monoclinic ZrO2 in #14, nearest-neighbor Si_Zr–V_O pair, charge state 0, at the O site coordinated by 3 Zr at 2.05–2.16 Å; r2SCAN (remark: such values missed their lab check); initial-state O 1s binding-energy shift from the perfect crystal (one atom 2.1 Å from the defect's centre, the lower in value of 2 sorts there) 0.30 eV; initial-state O 1s binding-energy shift from the perfect crystal (one atom 2.1 Å from the defect's centre, the higher in value of 2 sorts there) 0.43 eV; initial-state O 1s binding-energy shift from the perfect crystal (one atom 2.7 Å from the defect's centre) 0.26 eV; initial-state O 1s binding-energy shift from the perfect crystal (one atom 2.8 Å from the defect's centre) -0.44 eV; initial-state O 1s binding-energy shift from the perfect crystal (one atom 2.9 Å from the defect's centre) -0.62 eV; initial-state O 1s binding-energy shift from the perfect crystal (one atom 3.0 Å from the defect's centre, the lower in value of 2 sorts there) 0.08 eV